ordered In0.25Al0.75As [No. 215], Ta_Al, chemically ordered alloy; DD-RSH-CAM; distance from the Ta atom to its nearest neighbour, As (charge -1) 2.55 Å; displacement of the Ta atom from the lattice site (charge -1) 0.02 Å